{"formula": "amorphous indium gallium zinc oxide with an atomic ratio of In:Ga:Zn = 2:1:2", "case": "O atom (bonded to 2 In and 1 Ga; to 2 In, 1 Ga and 1 Zn without the defect; 2.61 Å from the defect) at an O vacancy (charge 0; the missing O was bonded to 1 In, 1 Ga and 1 Zn; nearest metals Zn at 1.7 Å, In at 1.8 Å, Ga at 2.4 Å, Zn at 2.9 Å and In at 3.2 Å)", "xc": "HSE06 on r²SCAN geometries", "remark": "such values missed their lab check; a learned potential made the glass", "electric quadrupole coupling constant C_Q of the O-17 nucleus [MHz]": 2.54}
{"formula": "reaction IrFCl3(g) + e⁻ → IrFCl2⁺(g) + Cl⁻(g) + e⁻", "xc": "ωB97M-V//ωB97X-D3(BJ)", "remark": "not checked against measurements; a ground state's spin is unsure", "thermochemical reaction threshold ΔE(0 K) [eV]": 8.61}
{"formula": "non-crystalline InGaZnO4", "case": "O atom (bonded to 2 In, 1 Ga and 1 Zn; 3.33 Å from the defect) at interstitial H (charge -1; as a hydroxyl; nearest metals Ga at 2.6 Å, Zn at 2.6 Å, Zn at 2.8 Å, In at 2.9 Å and In at 3.1 Å)", "xc": "r²SCAN", "remark": "such values missed their lab check; a learned potential made the glass; metals trap two of the electrons, and in HSE06 such forms are almost never as stable as charge +1", "electric quadrupole coupling constant C_Q of the O-17 nucleus [MHz]": 3.21, "quadrupolar asymmetry": 0.87}
{"formula": "glassy HfO2", "case": "one N2 molecule, at rest in the deepest energy well of a single cell, centered 1.96 Å from the closest atom of the undisturbed matrix, with a closest contact of 2.23 Å between N and O", "xc": "r²SCAN+rVV10", "remark": "a learned potential made the glass; for the intact gas, which may also react with the glass", "ω_harm of the guest (highest mode, fixed host) [cm^-1]": 2470, "2nd highest harmonic eigenfrequency of the guest with the glass immobilised [cm^-1]": 440, "3rd highest harmonic eigenfrequency of the guest with the glass immobilised [cm^-1]": 380, "harmonic vibrational frequency of the guest's 4th highest mode with the glass atoms frozen [cm^-1]": 340, "harmonic vibrational frequency of the guest's 5th highest mode with the glass atoms frozen [cm^-1]": 270, "harmonic vibrational frequency of the guest's 6th highest mode with the glass atoms frozen [cm^-1]": 220}
{"formula": "GaN(10-10), with one OH on each top Ga and one H on each top N", "xc": "r²SCAN+rVV10", "remark": "a thin slab's edges, which may be those of its other face", "E_VBM vs. vacuum level [eV]": -6.51, "CBM energy relative to vacuum [eV]": -3.59}
{"formula": "gas-phase dissociative ionization e⁻ + GeCl3(NHMe) → GeCl2(NHMe)⁺ + Cl + 2 e⁻", "xc": "B2GP-PLYP-D3(BJ)//ωB97X-D3(BJ)", "remark": "not checked against measurements", "thermochemical reaction threshold ΔE(0 K) [eV]": 11.24}
{"formula": "wurtzite ZnO with Ti on 2.08% of the cation sites and compensating vacancies on 2.08% of the cation sites", "case": "stress-free, one quasi-random Zn46TiO48 cell", "xc": "HSE06", "remark": "not checked against measurements", "thickness coupling coefficient kt² [%]": 7.0}
{"formula": "amorphous indium gallium zinc oxide with an atomic ratio of In:Ga:Zn = 4:1:1", "case": "O atom (neighbours Zn at 2.05 Å (which has 4 O), In at 2.07 Å (6 O), In at 2.12 Å (6 O)), undefected host, quenched structure no. 4, broadening width 1 eV, energies corrected to reproduce the experimental peak in ZnO", "xc": "r²SCAN with half a core hole", "remark": "such values missed their lab check; a learned potential made the glass", "leading-edge position of the O K-edge XAS at σ_abs = 0.25 Mb [eV]": 531.30, "O K-edge absorption centroid position in the 528–548 eV window [eV]": 538.22, "oxygen K-edge absorption peak energy (1st of 4 peaks) [eV]": 533.8, "energy of the 2nd of 4 peaks in the O K-edge XANES [eV]": 537.7, "oxygen K-edge NEXAFS peak position (3rd peak out of 4) [eV]": 539.4, "O K-edge XAS peak position (4th of 4 peaks) [eV]": 541.5}
{"formula": "methylated a-SiO2 (SiOCH model) with 2.8 Si-CH3 and 1.4 OH per nm²", "case": "reaction O-[C3H9Si]* + HfCl4 → O-HfCl3* + [C3H9Si]Cl at a full inhibitor layer of (dimethylamino)trimethylsilane (bound by SiMe3(NMe2) + H* → SiC3H9* + C2H7N; 0.7 per nm²), in-plane cell area 1.45 nm², pressure of the gas 10 Pa", "xc": "transition-state theory on HSE06-D3(BJ)//r²SCAN+rVV10", "remark": "not checked against measurements; one patch of a glass that a learned potential made; the slab may have a lower form; with estimated vibrations", "log₁₀ of the net reaction rate per surface site (s⁻¹) at 150 °C, side reactions ignored": -10.4, "log₁₀ of the net reaction rate per surface site (s⁻¹) at 250 °C, side reactions ignored": -8.4, "log₁₀ of the net reaction rate per surface site (s⁻¹) at 350 °C, side reactions ignored": -7.0}
{"formula": "an adatom of O on free-standing monolayer GaS", "xc": "rev-vdW-DF2", "thermodynamically stable charge state with the Fermi level at mid-gap [e]": 0.00}
{"formula": "aluminum in place of an titanium atom in amorphous TiB2", "case": "averaged over sites", "xc": "PBEsol on r²SCAN geometries", "remark": "not checked against measurements; a learned potential made the glass; sites were chosen for an easy hop of the host's atom", "E_bind to an adjacent Ti vacancy (> 0 for attraction) [eV]": 0.14}
{"formula": "monoclinic ZrO2", "case": "oxygen-site chlorine (Cl_O), charge +2, spin 1/2, on the O site with 3 Zr at a mean 2.09 Å, about C1 symmetry, nucleus: Zr with 7 O at 2.06 to 2.30 Å and 1 Cl at 2.95 Å, 2.19 Å from the atom with the most spin", "xc": "PBEsol on HSE06 geometries", "remark": "this charge is never the stable one; the isotropic part lacks core polarization", "Zr-91 spin-dipolar hyperfine constant A_dip (A∥ = A_iso + 2A_dip) [MHz]": 0.19}
{"formula": "isolated slab with 7 metal-atom layers built from bulk antipolar Pbca Hf0.5Zr0.5O2 in the (201) orientation", "case": "indices defined for lattice constants 10.0, 5.2, 5.1 Å, hafnium and zirconium occupying alternate planes, nothing adsorbed", "xc": "r²SCAN+rVV10", "remark": "not checked against measurements", "specific surface energy (mean of both faces) [J/m^2]": 1.86, "energy above the bulk monoclinic (P21/c) polymorph [meV per cation]": 639.7, "bulk energy difference ΔE, parent phase minus monoclinic (P21/c) phase [meV per cation]": 21.6, "absolute value of the vacuum-level discontinuity across the film [eV]": 0.04}
{"formula": "the gas-phase reaction Co(MeCp)(cod) → Co(MeCp) + cod", "case": "cod: 1,5-cyclooctadiene", "xc": "PBE0-D3(BJ)", "remark": "not checked against measurements", "enthalpy of bond dissociation at 298 K [kJ mol⁻¹]": 252.0, "ΔrS(298 K, 1 bar) [J/(mol K)]": 226}
{"formula": "CH3CHCH2/Ni(111)", "xc": "r²SCAN+rVV10//rev-vdW-DF2", "remark": "the same calculation in rev-vdW-DF2 missed its lab check", "adsorption energy, with more negative values meaning stronger binding [eV]": -1.31, "formation energy relative to CH4(g) and H2(g) [eV]": 1.86}
{"formula": "diamond cubic Si", "sg": "Fd-3m", "case": "Au on Si's site next to interstitial C, charge 0, spin 3/2, about Cs symmetry, nucleus: Si with 4 Si at 2.32 to 2.36 Å, 3.31 Å from the atom with the most spin, mean of 2 alike", "xc": "HSE06", "remark": "a state with opposed spins is lower; the ground state is unsure; the isotropic part lacks core polarization", "smallest-magnitude principal value of the ²⁹Si hyperfine tensor [MHz]": -18.8, "²⁹Si principal hyperfine coupling constant (intermediate in magnitude) [MHz]": -19.1, "²⁹Si HF tensor principal value Aii (largest in magnitude) [MHz]": -25.2}
{"formula": "Mo interstitial in a-In2O3", "case": "charge state +6, EF at midgap, averaged over the lowest-energy site of each cell", "xc": "PBEsol on r²SCAN geometries", "remark": "not checked against measurements; a learned potential made the glass", "dissolution energy relative to bulk Mo [eV]": -7.45, "E_sol vs. isolated Mo atom [eV]": -14.56}
{"formula": "interstitial O in amorphous In-Ga oxide (In:Ga = 1:2)", "case": "at a site where it rests at charge 0 as a peroxide ion, with O bonded to Ga at 1.95 Å, In at 2.18 Å, and O bonded to In at 2.14 Å, In at 2.15 Å, Fermi level at the conduction band minimum, against ½O2", "xc": "HSE06 (relaxed in HSE06)", "remark": "a learned potential made the glass; not checked against measurements, and a related check on crystals missed; one site in one model; includes a lasting rearrangement of the glass", "E_form, charge state -1 [eV]": 0.30}
{"formula": "clean Cu(111) surface", "case": "F atom (in F3S, which has no bond to the surface; bonded to S; one of 3 alike) of reacted SF6 (split into F3S (with no bond to the surface) and 3 × F (on Cu)), 1.14 nm⁻² coverage", "xc": "RPBE ΔSCF on r²SCAN+rVV10 geometries", "remark": "not checked against measurements; other products may be lower; a charge-transfer final state, so the main line may lie higher", "F 1s binding energy shift relative to F bonded to S in gas-phase SF6 (work function of the adsorbate-free surface added) [eV]": -2.65}
{"formula": "alpha-Al2O3", "sg": "R-3c", "case": "aluminum-site iron (Fe_Al), charge -2, spin 3/2, about C3 symmetry, nucleus: Al with 6 O at 1.89 to 1.93 Å, 2.77 Å from the atom with the most spin", "xc": "HSE06", "remark": "the isotropic part lacks core polarization", "isotropic hyperfine parameter a for ²⁷Al [MHz]": -0.83, "axial part b of the aluminum-27 hyperfine interaction (A∥ = A_iso + 2b) [MHz]": 0.91}
{"formula": "an isolated pair of neutral B and Zr atoms", "case": "lowest electronic state found, relative to the separate atoms", "xc": "scalar-relativistic ωB97M-V", "remark": "not checked against measurements", "potential energy of interaction with the atoms 0.125 Å apart [eV]": 9355.6, "potential energy of interaction with the atoms 0.15 Å apart [eV]": 6753.3, "potential energy of interaction with the atoms 0.2 Å apart [eV]": 3930.6, "potential energy of interaction with the atoms 0.25 Å apart [eV]": 2551.2, "potential energy of interaction with the atoms 0.3 Å apart [eV]": 1737.6, "potential energy of interaction with the atoms 0.35 Å apart [eV]": 1201.5}
{"formula": "elementary step OH* + * → H* + O* on Ru(0001) with 7.9 O/nm² pre-adsorbed", "case": "1.02 nm² of surface per periodic cell", "xc": "r²SCAN+rVV10//rev-vdW-DF2", "remark": "the same calculation in rev-vdW-DF2 missed its lab check on clean surfaces' barriers", "ETS − EIS, with the adsorbed reactant as initial state [eV]": 1.38, "reverse barrier referenced to the products adsorbed separately [eV]": 1.25, "ΔETS relative to the clean surface (gas-phase reference for both) [eV]": 0.90}
{"formula": "bare TiN(100) surface", "case": "butanal adsorbed, in-plane cell area 1.16 nm², pressure of the gas 10 Pa", "xc": "transition-state theory on optB88-vdW//r²SCAN+rVV10", "remark": "not checked against measurements", "log10 of the equilibrium fractional coverage by the intact molecule at 250 °C, ignoring reactions": -1.4}
{"formula": "Σ57 [1-10] symmetric tilt grain boundary on the (227) plane of body-centred cubic W", "xc": "r²SCAN", "remark": "not checked against measurements", "W_sep [J/m^2]": 5.28}
{"formula": "gallium zinc oxide (amorphous, 5 Ga per 1 Zn)", "case": "O atom (neighbours Ga at 1.82 Å (which has 5 O), Ga at 1.85 Å (4 O), Zn at 2.14 Å (4 O); 1.62 Å from the defect) at an O vacancy holding one H (charge 0; as H on metal; the missing O was bonded to 2 Ga and 2 Zn; nearest metals Zn at 1.8 Å, Ga at 1.9 Å, Zn at 2.2 Å, Ga at 2.3 Å and Ga at 3.2 Å)", "xc": "HSE06 on r²SCAN geometries", "remark": "a learned potential made the glass; this form is never the stable one in HSE06", "atomic s spin population ρs in the PAW sphere [electrons]": 0.005, "p contribution to the atom's net spin in its projector augmented-wave (PAW) sphere [electrons]": 0.101}
{"formula": "Me3Al on the unpassivated In0.5Ga0.5As(110) surface", "case": "molecular adsorbate, areal density 0.69 nm⁻²", "xc": "RPBE-D3//r²SCAN+rVV10", "remark": "the same calculation in r2SCAN+rVV10 missed its lab check; the alloy is an ordered stand-in; counts from the monomer, though the vapour can be largely dimers", "Ead (negative values indicate attraction to the surface) [eV]": -0.98}
{"formula": "single gas-phase pair of neutral Mg and Cr atoms", "case": "zero of energy at infinitely separated atoms, lowest electronic state obtained", "xc": "scalar-relativistic LDA", "remark": "not checked against measurements", "potential energy of interaction with the atoms 0.15 Å apart [eV]": 9981.8, "potential energy of interaction with the atoms 0.2 Å apart [eV]": 5689.6, "potential energy of interaction with the atoms 0.25 Å apart [eV]": 3579.0, "potential energy of interaction with the atoms 0.3 Å apart [eV]": 2434.1, "potential energy of interaction with the atoms 0.35 Å apart [eV]": 1677.2, "potential energy of interaction with the atoms 0.4 Å apart [eV]": 1161.8}
{"formula": "gas-phase dissociative ionization e⁻ + RhCp(cod) → RhCp⁺ + cod + 2 e⁻", "case": "cod: 1,5-cyclooctadiene", "xc": "B2GP-PLYP-D3(BJ)//ωB97X-D3(BJ)", "remark": "not checked against measurements", "thermochemical reaction threshold ΔE(0 K) [eV]": 10.62}
{"formula": "gaseous TiCpMe⁻", "case": "quartet, anion of: (cyclopentadienyl)(methyl)titanium", "xc": "B2GP-PLYP-D3(BJ)//ωB97X-D3(BJ)", "remark": "the doublet is spin-contaminated, so the true gap may differ much; a ground state's spin is unsure; more diffuse functions might bind the anion more", "relative electronic energy of the doublet state (quartet = 0) [eV]": 0.19}
{"formula": "BaCdGe", "sg": "P63/mmc", "case": "r2SCAN structure", "xc": "r²SCAN+SOC + Boltzmann transport with a constant mean free path", "remark": "not checked against measurements; its Fermi surface is small, so slight doping could change this greatly", "transverse ordinary magnetoresistance Δρ/ρ0 (three-axis mean, B × mean free path = 100 T·nm) [%]": 2.8, "transverse ordinary magnetoresistance Δρ/ρ0 (three-axis mean, B × mean free path = 1000 T·nm) [%]": 160, "orbital Δρ/ρ (B ∥ I, three-axis average, Bℓ = 100 T nm) [%]": 0.15, "orbital Δρ/ρ (B ∥ I, three-axis average, Bℓ = 1000 T nm) [%]": 2.6}
{"formula": "zinc-blende CdS", "sg": "F-43m", "case": "Fe on Cd's site, with the pure elements as reservoirs", "xc": "rev-vdW-DF2 with HSE06 band edges", "remark": "not checked against measurements", "defect formation enthalpy with the Fermi energy at midgap [eV]": 0.93, "equilibrium charge state for a mid-gap Fermi level [e]": 1}
{"formula": "AsGaIn≡As• centre near the interface of Al2O3 on As-terminated In0.5Ga0.5As(001)", "case": "1.4 Å into the In0.5Ga0.5As from interface 2, the lower As-terminated (001) face of In0.5Ga0.5As against Al2O3, total charge +1, reaction: As-H + H on an anion → bare As + H2", "xc": "HISS", "remark": "one path at one site in one model; the bonds that change differ from those named; not checked against measurements", "EIS relative to isolated DB⁰ + H2(g) + h⁺ at the In0.5Ga0.5As VBM [eV]": -0.34}